DFT results

Zn₉Ni₂Hf₃(001) surface in Immm, No. 71, 10.9-Å-thick slab | PET-OMat-S (machine-learned potential) | surface energy 1.23 J/m^2